Simulation summary

CaAlSiN3 in P21
functional: DFT (r2SCAN)
static dielectric constant: 10.6

MgPd6Bi in P4/mmm, no. 123
functional: DFT (r2SCAN)
plasma energy: 4.1 eV
root mean square Fermi speed: 0.41 ×10⁶ m/s
coupling weighted logarithmic mean phonon energy: 9.5 meV
coupling weighted root mean square phonon energy: 12 meV
lambda times mean square phonon energy: 40 meV²
phonon energy below which half of lambda lies: 10 meV